We ran r2SCAN+rVV10 on the reaction 1/2 N2(g) → N(surface) on N-adsorbed Cu(110) (θ = 1.4 N/nm², initially adsorbate-free surface) (0.72 nm² slab cell) (remark: this method missed its lab check) and found that its coverage-averaged reaction energy, 0 → this coverage is 0.77 eV.
When the reaction OH(surface) + HBr(g) → Br(surface) + H2O(g) on hydroxylated monoclinic HfO<sub>2</sub>(-111), with 2.3 terminal OH and 2.3 bridging OH per nm², after replacing 0.8 OH per nm² by Br (1.31 nm² slab cell) is calculated with rev-vdW-DF2//r2SCAN+rVV10 (remark: not checked against measurements), the coverage-averaged reaction energy, 0 → this coverage is -0.52 eV.
When the reaction 1/2 O2(g) → O(surface) on O-adsorbed Al(100) (θ = 6.3 O/nm², initially adsorbate-free surface) (1.27 nm² slab cell) is calculated with RPBE//r2SCAN+rVV10 (remark: r2SCAN+rVV10 missed its lab check; a rebuilt layer, which a real surface needn't reach), the coverage-averaged reaction energy, 0 → this coverage is -4.17 eV and the average reaction energy from 3.1 per nm² to this coverage is -4.30 eV.
We ran HSE06//r2SCAN+rVV10 on the reaction HCl(g) → HCl(surface, split or whole) on Si(100)-(2×1) slab with one H per dimer atom, after 1.7 HCl molecules per nm² are adsorbed (1.18 nm² slab cell) (remark: r2SCAN+rVV10 missed its lab check on metals; a rebuilt layer, which a real surface needn't reach) and found that its coverage-averaged reaction energy, 0 → this coverage is -0.77 eV and its average reaction energy from 0.8 per nm² to this coverage is -0.77 eV.
We ran r2SCAN+rVV10 on the reaction HF(g) → HF(surface, split or whole) on hydroxylated monoclinic ZrO<sub>2</sub>(-111) with 4.5 μ-OH per nm², after adsorbing 4.5 HF/nm² (1.33 nm² slab cell) (remark: not checked against measurements; a rebuilt layer, which a real surface needn't reach) and found that its coverage-averaged reaction energy, 0 → this coverage is -1.78 eV and its average reaction energy from 3.0 per nm² to this coverage is -1.72 eV.
We ran RPBE//r2SCAN+rVV10 on the reaction OH(surface) + HF(g) → F(surface) + H2O(g) on bixbyite In<sub>2</sub>O<sub>3</sub>(111) with 3.4 bridging OH nm⁻², after F substitution of 0.6 OH nm⁻² (1.78 nm² slab cell) (remark: not checked against measurements) and found that its coverage-averaged reaction energy, 0 → this coverage is -0.49 eV.
We ran r2SCAN+rVV10 on the reaction 1/2 Br2(g) → Br(surface) on initially bare Si0.5Ge0.5(100), with buckled dimers (p(2×2)), after adsorbing 8.2 Br per nm² (1.23 nm² slab cell) (remark: this method missed its lab check on metals; a rebuilt layer, which a real surface needn't reach; one random arrangement of the alloy) and found that its coverage-averaged reaction energy, 0 → this coverage is -1.90 eV and its average reaction energy from 6.5 per nm² to this coverage is -0.69 eV.
When the reaction 1/2 N2(g) → N(surface) on N-adsorbed Mo(100) (θ = 2.5 N/nm², initially adsorbate-free surface) (0.79 nm² slab cell) is calculated with r2SCAN+rVV10 (remark: this method missed its lab check; r2SCAN+rVV10's magnetism here may be an artefact), the coverage-averaged reaction energy, 0 → this coverage is -2.64 eV and the average reaction energy from 1.3 per nm² to this coverage is -2.80 eV.
When the reaction HCl(g) → HCl(surface, split or whole) on HCl-treated ZnO(10-10) (wurtzite, bare before treatment, 8.9 molecules adsorbed per nm²) (1.34 nm² slab cell) is calculated with RPA@PBEsol//r2SCAN+rVV10 (remark: not checked against measurements; a rebuilt layer, which a real surface needn't reach), the coverage-averaged reaction energy, 0 → this coverage is -1.57 eV.
When the reaction NH2(surface) + 1/2 F2(g) → F(surface) + 1/2 N2(g) + H2(g) on β-Si<sub>3</sub>N<sub>4</sub>(0001) (6.0 NH<sub>2</sub>/nm², 6.0 NH/nm²) after F substitution of 6.0 NH<sub>2</sub>/nm² (1.50 nm² slab cell) is calculated with r2SCAN+rVV10 (remark: not checked against measurements), the coverage-averaged reaction energy, 0 → this coverage is -2.83 eV.
We ran rev-vdW-DF2//r2SCAN+rVV10 on the reaction HF(g) → F(surface) + 1/2 H2(g) on F-adsorbed Ir(111) (θ = 1.3 F/nm², initially adsorbate-free surface) (0.76 nm² slab cell) (remark: r2SCAN+rVV10 missed its lab check) and found that its coverage-averaged reaction energy, 0 → this coverage is 0.26 eV.
When the reaction HBr(g) → HBr(surface, split or whole) on pristine InP(110) after adsorption of 6.1 HBr/nm² (1.47 nm² slab cell) is calculated with rev-vdW-DF2//r2SCAN+rVV10 (remark: r2SCAN+rVV10 missed its lab check on metals; a rebuilt layer, which a real surface needn't reach), the coverage-averaged reaction energy, 0 → this coverage is -1.34 eV and the average reaction energy from 4.1 per nm² to this coverage is -0.59 eV.
When the reaction HCl(g) → Cl(surface) + 1/2 H2(g) on initially bare Pt(111), after adsorbing 15.0 Cl per nm² (0.80 nm² cell) is calculated with rev-vdW-DF2//r2SCAN+rVV10 (remark: r2SCAN+rVV10 missed its lab check; a rebuilt layer, which a real surface needn't reach; r2SCAN+rVV10's magnetism here may be an artefact), the coverage-averaged reaction energy, 0 → this coverage is -0.14 eV.